DFT results

DFT-r2SCAN predicts that a (100)-oriented AgPbSeF surface (P4/nmm) (8.2 Å thick layer) has an IP of 4.9 eV.
DFT-r2SCAN predicts that a (11$\bar{2}$0)-oriented InAl$_{3}$As$_{4}$ surface (P3m1) (8.2 Å thick layer) has an IP of 5.6 eV.
r2SCAN+D4 gives an ultrathin sheet of CaZnAsCl (R$\bar{3}$m) (1 monolayer) an IP of 5.0 eV.
HSE06+D3 gives an ultrathin sheet of Sb$_{2}$SSe$_{2}$ (R$\bar{3}$m) (2-layer) an IP of 5.5 eV.
DFT-PBEsol predicts that a (100)-oriented RbSb surface (P2$_{1}$2$_{1}$2$_{1}$) (10.8 Å thick layer) has an IP of 3.1 eV.
DFT-PBEsol gives a (100)-oriented MgCuZn$_{2}$Se$_{4}$ surface (I$\bar{4}$2m) (11.2 Å thick layer) an IP of 5.1 eV.
DFT-HSE06 gives a (010)-oriented Cu$_{2}$SiS$_{3}$ surface (Fdd2) (11.0 Å thick layer) an IP of 6.0 eV.
DFT-r2SCAN gives the (11-20) surface of CsCaSbBr6 (P312) (3.7 Å film) an IP of 6.6 eV.